CaGe2AsP (P2/m) / rVV10 / density: 4.218 g/cm³ / mean distance to the nearest neighbour: 2.647 Å / lattice constant a: 6.839 Å / lattice constant b: 3.953 Å / lattice constant c: 8.779 Å / β of the conventional cell: 104.9 °